First-principles data

Zn(C2H5)2(a) + MoO2F2(a) → Zn(C2H5)2F(a) + MoO2F(a) on a Mo(110) surface | harmonic transition-state theory on RPBE//rev-vdW-DF2 (remark: a lower path, on which other bonds change too, may exist; only an estimate, as no saddle converged) | log10 of the forward rate constant in s⁻¹ at 200 °C, per site at unit coverages 5.4 | log10 of the forward rate constant in s⁻¹ at 300 °C, per site at unit coverages 6.9 | log10 of the forward rate constant in s⁻¹ at 400 °C, per site at unit coverages 7.9
WOF* → WF* + O* on W(110) | harmonic transition-state theory on rev-vdW-DF2 (remark: this method missed its lab check on barriers) | log10(k1/s⁻¹), forward step, T = 200 °C 4.2 | log10(k1/s⁻¹), forward step, T = 300 °C 5.8 | log10(k1/s⁻¹), forward step, T = 400 °C 6.9 | lg(k_rev/s⁻¹) at 300 °C, site-normalised, unit coverages 4.4